Simulation summary

Formula & Case & Functional & Remark & Result \\
\hline
Mo (110), bare & MoCl5 adsorbed on a full inhibitor layer of C6H6 (bound by C6H6 → C6H5* + ½ H2; 2.6 per nm²), less one molecule per cell,, 1.54 nm² cell, gas at 10 Pa & transition-state theory on r2SCAN+rVV10 & not checked against measurements; with estimated vibrations & log10 of the equilibrium site occupancy (fraction of sites) by the intact molecule at 400 °C, neglecting reactions 0.0 \\
amorphous HfO2 with 6.7 OH per nm² & MoF6 adsorbed, 1.19 nm² cell, gas at 10 Pa & transition-state theory on r2SCAN+rVV10 & not checked against measurements; includes a rearrangement of the surface; one patch of a glass that a learned potential made & log10 of the equilibrium site occupancy (fraction of sites) by the intact molecule at 250 °C, neglecting reactions 0.0 \\
bare Cu(111) & H2 adsorbed on a full inhibitor layer of 3-hexyne (bound by hexyne → C6H9* + ½ H2; 2.7 per nm²), 1.48 nm² cell, gas at 10 Pa & transition-state theory on optB88-vdW//r2SCAN+rVV10 & r2SCAN+rVV10 missed its lab check on layers' densities and losses & log10 of the equilibrium site occupancy (fraction of sites) by the intact molecule at 250 °C, neglecting reactions -8.3 \\
a-SiO2 with an OH site density of 4.1 sites/nm² & MoCl5 adsorbed on a full inhibitor layer of (3-aminopropyl)triethoxysilane (bound by APTES + H* → SiC7H18NO2* + C2H6O; 1.4 per nm²), 1.45 nm² cell, gas at 10 Pa & transition-state theory on optB88-vdW//r2SCAN+rVV10 & not checked against measurements; one patch of a glass that a learned potential made; the slab has a lower form; with estimated vibrations & log10 of the equilibrium site occupancy (fraction of sites) by the intact molecule at 400 °C, neglecting reactions -7.0 \\